1. CdSiN<sub>2</sub> in R-3m: DFT (PBEsol) density of states N(E) averaged over approximately E<sub>F</sub> ± 0.2 eV 0.206 states/eV per atom, average electron speed at the Fermi level 2.506 10⁵ m/s
2. ordered RbNa<sub>0.5</sub>Li<sub>0.5</sub>S in P-4m2: PET-OMat-S (machine-learned potential) (remark: without LO-TO splitting) ω<sub>max</sub>(Γ) 289 cm-1
3. BaTeSe<sub>2</sub> in P4mm, (001) biaxial strain, ε = +1%: hybrid DFT (HSE06) (remark: doubtful: the k-mesh, or the interpolation on it, may be too coarse) density of states N(E) averaged over approximately E<sub>F</sub> ± 0.2 eV 0.165 states/eV per atom
4. Ag<sub>2</sub>Rh<sub>5</sub> in I4/mmm: PET-OMat-S (machine-learned potential) lowest zone-center optical phonon frequency (negative if imaginary) 63.39 cm-1